Calculated properties

Q: What does r2SCAN give for the tetragonal Ru2IrSi3(101) surface (P4/mmm, no. 123) (t_film = 5.6 Å)?
A: The E_surf is 1.9 J/m2.

Task: estimate the HSE06 result for the tetragonal HfNbSn(001) surface (I4/mmm, no. 139) (t_film = 7.6 Å).
Answer: calculated energy band gap 0.0 eV